Within PBEsol, the (010) monoclinic Sc5S6 surface in C2/m, #12 (d_slab = 5.4 Å) is found to have a specific surface energy of 1.63 J/m2.
Within SevenNet-l3i5 (machine-learned potential), the (100) tetragonal Cd4MgO5 surface in I-4, #82 (d_slab = 11.8 Å) is found to have a specific surface energy of 1.35 J/m2.